DFT results

We ran DFT (r2SCAN) on hexagonal Ca₃OsN₃ (#176) and found that its sizes of spin moments (with spin-orbit coupling, Os) is 0.51 μB. When monoclinic CsBiP₂S₆ (#4) is calculated with hybrid DFT (HSE06), the computed least direct gap is 3.27 eV, the computed band gap with spin-orbit coupling is 2.45 eV and the computed least direct gap with spin-orbit coupling is 2.51 eV. When tetragonal SrNiPdGa₂ (#119) is calculated with DFT (r2SCAN), the reflectance (450 nm) is 50 %, the reflectance (550 nm) is 59 %, the reflectance (633 nm) is 62 % and the reflectance (650 nm) is 61 %. We ran DFT (r2SCAN) on hexagonal CaIr₂Ga₉ (#191) and found that its electrons per atom (filled shells, Ir 5d) is 8.0, its band centre from the Fermi level (filled shells, Ir 5d) is -4.02 eV, its electrons per atom (filled shells, Ga 4s) is 1.1, its band centre from the Fermi level (filled shells, Ga 4s) is -6.97 eV, its electrons per atom (filled shells, Ga 4p) is 2.1 and its band centre from the Fermi level (filled shells, Ga 4p) is -4.20 eV. When tetragonal LiPaPt₆ (#123) is calculated with DFT (r2SCAN), the states at the Fermi level is 0.70 per eV per atom. We ran r²SCAN+rVV10 on monoclinic Ta₂NbTe₆ (#12) and found that its quadrupole coupling size (Nb) is 41.4 MHz and its highest NQR line (Nb) is 6.50 MHz. We ran DFT (r2SCAN) on cubic CrFeRuSi (#216) and found that its computed least direct gap is 0.66 eV. When hexagonal BaZnBe₂O₄ (#190) is calculated with DFT (r2SCAN), the distance to the next valence band is 0.00 eV.